Simulation summary

PET-MAD-S 1.6 (machine-learned potential) run on AuPd7 (Fm-3m, #225) finished: longitudinal sound velocity v_l (polycrystalline) = 4.058 km/s, transverse acoustic velocity v_T in polycrystalline form = 1.709 km/s, Θ_D (elastic) = 231.8 K
PBEsol run on Fe2Pd6V (Fmmm, #69) (remark: doubtful) finished: longitudinal sound velocity v_l (polycrystalline) = 5.315 km/s, transverse acoustic velocity v_T in polycrystalline form = 2.753 km/s, Θ_D (elastic) = 383.2 K
HSE06 run on LaLi5 (F-43m, #216) finished: longitudinal sound velocity v_l (polycrystalline) = 3.761 km/s, transverse acoustic velocity v_T in polycrystalline form = 2.045 km/s, Θ_D (elastic) = 237.8 K
MACE-MPA-0 (machine-learned potential) run on FeMoO6Pb2 (Fm-3m, #225) finished: longitudinal sound velocity v_l (polycrystalline) = 5.315 km/s, transverse acoustic velocity v_T in polycrystalline form = 2.637 km/s, Θ_D (elastic) = 373.2 K
SevenNet-0 (machine-learned potential) run on Mn4TaTi (F-43m, #216) finished: longitudinal sound velocity v_l (polycrystalline) = 5.056 km/s, transverse acoustic velocity v_T in polycrystalline form = 1.882 km/s, Θ_D (elastic) = 270.4 K
GAM run on CrIr (P4/mmm, #123), cell parameters taken from VIr finished: longitudinal sound velocity v_l (polycrystalline) = 4.502 km/s, transverse acoustic velocity v_T in polycrystalline form = 2.968 km/s, Θ_D (elastic) = 403.4 K
MACE-MPA-0 (machine-learned potential) run on half-Heusler MnPtSn (F-43m) finished: longitudinal sound velocity v_l (polycrystalline) = 3.729 km/s, transverse acoustic velocity v_T in polycrystalline form = 1.639 km/s, Θ_D (elastic) = 201.4 K
PET-OMat-S (machine-learned potential) run on As3Ga5NP (P1, #1), P1 configuration, 45% heteroatomic pairs finished: longitudinal sound velocity v_l (polycrystalline) = 5.149 km/s, transverse acoustic velocity v_T in polycrystalline form = 3.042 km/s, Θ_D (elastic) = 367.9 K